{"formula": "C49 ZrSi2", "case": "(010)-oriented single crystal, current direction [001], completely diffuse boundary scattering at the surfaces", "xc": "r²SCAN + a Boltzmann size-effect model", "remark": "not checked against measurements; its bulk resistivity comes from a calculation that missed its lab check", "resistivity of a 5 nm wide square wire at 295 K [μΩ-cm]": 43.5, "resistivity of a 10 nm wide square wire at 295 K [μΩ-cm]": 27.9, "resistivity of a 20 nm wide square wire at 295 K [μΩ-cm]": 19.9}
{"formula": "CsCl-type PdLu", "sg": "Pm-3m", "case": "(001)-oriented single crystal, current direction [100], completely diffuse boundary scattering at the surfaces", "xc": "r²SCAN + a Boltzmann size-effect model", "remark": "not checked against measurements; its bulk resistivity comes from a calculation that missed its lab check", "resistivity of a 5 nm wide square wire at 295 K [μΩ-cm]": 17.3, "resistivity of a 10 nm wide square wire at 295 K [μΩ-cm]": 12.7, "resistivity of a 20 nm wide square wire at 295 K [μΩ-cm]": 10.2}
{"formula": "Sm-type Li", "case": "(10-11)-oriented single crystal, current in the (10-11) plane at 90° to [-12-10], completely diffuse boundary scattering at the surfaces", "xc": "r²SCAN + a Boltzmann size-effect model", "remark": "not checked against measurements", "resistivity of a 5 nm wide square wire at 295 K [μΩ-cm]": 32.4, "resistivity of a 10 nm wide square wire at 295 K [μΩ-cm]": 20.2, "resistivity of a 20 nm wide square wire at 295 K [μΩ-cm]": 14.1}
{"formula": "SrAg5", "sg": "P6/mmm", "case": "(10-10) top surface, current in that plane and perpendicular to [0001], single crystal with fully diffuse surfaces", "xc": "r²SCAN + a Boltzmann size-effect model", "remark": "not checked against measurements; its bulk resistivity comes from a calculation that missed its lab check", "resistivity of a 5 nm wide square wire at 295 K [μΩ-cm]": 35.7, "resistivity of a 10 nm wide square wire at 295 K [μΩ-cm]": 23.1, "resistivity of a 20 nm wide square wire at 295 K [μΩ-cm]": 16.5}
{"formula": "antifluorite Rh2P", "case": "(111)-oriented single crystal, current direction [10-1], completely diffuse boundary scattering at the surfaces", "xc": "r²SCAN + a Boltzmann size-effect model", "remark": "not checked against measurements; its bulk resistivity comes from a calculation that missed its lab check", "resistivity of a 5 nm wide square wire at 295 K [μΩ-cm]": 24.0, "resistivity of a 10 nm wide square wire at 295 K [μΩ-cm]": 13.8, "resistivity of a 20 nm wide square wire at 295 K [μΩ-cm]": 8.67}
{"formula": "CuS2", "sg": "Pnnm", "case": "(111) top surface, current along [10-1], single crystal with fully diffuse surfaces", "xc": "r²SCAN + a Boltzmann size-effect model", "remark": "not checked against measurements; its bulk resistivity comes from a calculation that missed its lab check", "resistivity of a 5 nm wide square wire at 295 K [μΩ-cm]": 36.9, "resistivity of a 10 nm wide square wire at 295 K [μΩ-cm]": 28.1, "resistivity of a 20 nm wide square wire at 295 K [μΩ-cm]": 23.7}
{"formula": "Ag2SrSi2", "sg": "I4/mmm", "case": "(001)-oriented single crystal, current in the (001) plane at 90° to [100], completely diffuse boundary scattering at the surfaces", "xc": "r²SCAN + a Boltzmann size-effect model", "remark": "not checked against measurements; its bulk resistivity comes from a calculation that missed its lab check", "resistivity of a 5 nm wide square wire at 295 K [μΩ-cm]": 48.0, "resistivity of a 10 nm wide square wire at 295 K [μΩ-cm]": 29.7, "resistivity of a 20 nm wide square wire at 295 K [μΩ-cm]": 20.3}
{"formula": "Rh2YSi2", "sg": "I4/mmm", "case": "(111)-oriented single crystal, current direction [1-10], completely diffuse boundary scattering at the surfaces", "xc": "r²SCAN + a Boltzmann size-effect model", "remark": "not checked against measurements; its bulk resistivity comes from a calculation that missed its lab check", "resistivity of a 5 nm wide square wire at 295 K [μΩ-cm]": 69.9, "resistivity of a 10 nm wide square wire at 295 K [μΩ-cm]": 47.6, "resistivity of a 20 nm wide square wire at 295 K [μΩ-cm]": 36.1}
{"formula": "Heusler Ni2HfAl", "sg": "Fm-3m", "case": "(001) top surface, current along [110], single crystal with fully diffuse surfaces", "xc": "r²SCAN + a Boltzmann size-effect model", "remark": "not checked against measurements; its bulk resistivity comes from a calculation that missed its lab check", "resistivity of a 5 nm wide square wire at 295 K [μΩ-cm]": 59.2, "resistivity of a 10 nm wide square wire at 295 K [μΩ-cm]": 48.2, "resistivity of a 20 nm wide square wire at 295 K [μΩ-cm]": 43.1}
{"formula": "LuSi", "sg": "Cmcm", "case": "monocrystalline, zero surface specularity, mean over crystallographic orientations", "xc": "PBEsol + a Boltzmann size-effect model", "remark": "not checked against measurements; its bulk resistivity comes from a calculation that missed its lab check", "resistivity of a 5 nm wide square wire at 295 K [μΩ-cm]": 90.2, "resistivity of a 10 nm wide square wire at 295 K [μΩ-cm]": 59.3, "resistivity of a 20 nm wide square wire at 295 K [μΩ-cm]": 43.8, "resistivity of a 50 nm wide square wire at 295 K [μΩ-cm]": 35.0}
{"formula": "rock-salt TaC", "sg": "Fm-3m", "case": "(110)-oriented single crystal, current in the (110) plane at 90° to [1-10], completely diffuse boundary scattering at the surfaces", "xc": "r²SCAN + a Boltzmann size-effect model", "remark": "not checked against measurements; its bulk resistivity comes from a calculation that missed its lab check; the phonons aren't converged", "resistivity of a 5 nm wide square wire at 295 K [μΩ-cm]": 29.5, "resistivity of a 10 nm wide square wire at 295 K [μΩ-cm]": 25.4, "resistivity of a 20 nm wide square wire at 295 K [μΩ-cm]": 23.2}
{"formula": "YAu2", "sg": "I4/mmm", "case": "averaged over orientations, single crystal with fully diffuse surfaces", "xc": "r²SCAN + a Boltzmann size-effect model", "remark": "not checked against measurements; its bulk resistivity comes from a calculation that missed its lab check", "resistivity of a 5 nm wide square wire at 295 K [μΩ-cm]": 42.9, "resistivity of a 10 nm wide square wire at 295 K [μΩ-cm]": 26.9, "resistivity of a 20 nm wide square wire at 295 K [μΩ-cm]": 18.7, "resistivity of a 50 nm wide square wire at 295 K [μΩ-cm]": 13.9}